Computed values

Compound & Space group & Theory & Result \\
\hline
PO2F & P212121 & r2SCAN+rVV10 & RMS atomic displacement (F, a axis, 298 K) 0.138 Å; F rms displacement from equilibrium along b, ⟨u_b²⟩^(1/2), at 298 K 0.114 Å; 298 K rms displacement ⟨u_c²⟩^(1/2) of fluorine atoms 0.162 Å \\
TlV3O6(SeO3)2 & P63 & r2SCAN+rVV10 & 298 K rms displacement ⟨u_c²⟩^(1/2) of oxygen atoms 0.110 Å; root mean square atomic displacement (O, ⊥ c, 298 K) 0.102 Å \\